## Cu7 Fe1 (space group Fm$\bar{3}$m, no. 225), on the lattice of FeIr7
r²SCAN results
electronic density of states near the Fermi level (within about 0.2 eV): 0.905 states/eV per atom
spin polarization near E$_{F}$: -63.39 %
maximum site-projected spin moment: 3.213 μB

## Ag2 Au1 Bi1 Sn1 (space group P3m1, no. 156)
r²SCAN results
average volume per atom: 24.3 Å³/atom

## Fe3 Mn1 Si4 (space group R3, no. 146)
rMS-RPBEl results
computed band gap E$_{g}$: 0.00 eV

## Nb1 O6 Ti2 (space group P312, no. 149)
SevenNet-l3i5 (machine-learned potential) results
formation energy: -2.76 eV atom⁻¹